Computed values

## B2 Cr3 V1 (space group Fmm2, #42)
r2SCAN meta-GGA results
remark: doubtful: the cell and its end members may not have kept one structure
energy relative to the composition-weighted average of Cr₂B and V₂B in their I4/mcm forms: -2.089 meV per atom